First-principles data

| compound | symmetry | method | calculated direct band gap [eV] |
|---|---|---|---|
| NaScTiO4 | No. 26 | HSE | 4.28 |